First-principles data

When tetragonal TaVSi2P2 (P4mm) is calculated with r2SCAN, the density of states within about 0.2 eV of the Fermi level is 0.238 states/eV per atom. When orthorhombic Mg2NiGa3 (Pmm2) is calculated with HSE12+SOC (remark: doubtful: the k-mesh, or the interpolation on it, may be too coarse), the density of states within about 0.2 eV of the Fermi level is 0.282 states/eV per atom.